DFT results

YPtNi (P31m) / r2SCAN meta-GGA / near-Fermi-level density of states (DOS, window half-width ≈ 0.4 eV) 0.614 states/eV per atom
MoZrN₂ (P6̄m2, No. 187), substitutional S on the N site (S_N) (next to 3 Mo and 2 Zr), substituted fraction x = 1/16 / DFT-LDA (remark: doubtful: it includes the strain energy of another functional's geometry) / ΔE_sub 1.53 eV
ReTl₂Cl₂Br₄ (C2/m, No. 12), (001)-oriented surface, 11.8 Å slab / r2SCAN meta-GGA (remark: not the ground state) / largest single-site spin moment (m_max) 2.028 Bohr magnetons
In₃Hg₂ZnP₃S₃ (Cm, No. 8) / r2SCAN meta-GGA / heat of formation -0.43 eV atom⁻¹
Zn₆Ni₅Mn (Immm, No. 71), (001)-oriented surface, 5.6 Å slab / HSE06 hybrid DFT / calculated E_gap 0.00 eV
CuBa₂O₄ (I4/mmm, No. 139), (001)-oriented surface, 19.1 Å slab / mBEEF (remark: doubtful: it includes the strain energy of another functional's geometry) / E_surf 0.33 J/m^2
AlCo₂Zr₂ (P4/mbm, No. 127), (100)-oriented surface, 10.3 Å slab / DFT (PBEsol) / vacuum work function 3.63 eV
Ba5Mg4Ga, (110) film, about 9 Å thick ({110} on the underlying cubic axes), with Al for the outermost Ga / HSE06 hybrid DFT / near-Fermi-level density of states (DOS, window half-width ≈ 0.2 eV) 0.844 states/eV per atom